First-principles data

- ZnGe2As3 (space group Cc, #9): r2SCAN states at the Fermi level 0.33 per eV per atom